{"compound": "IrSi", "space_group": "Pnma", "system": "Re migration by the interstitial mechanism, axes b < a < c", "method": "r2SCAN", "rhenium Bader net charge in the minimum-energy state [e]": -0.68, "m_Re, lowest-energy state [Bohr magnetons]": 0, "ground-state relaxation volume [Å3]": 22.5, "shortest Re-Si distance in the lowest-energy state [Å]": 2.31, "shortest Re-Ir distance in the lowest-energy state [Å]": 2.51}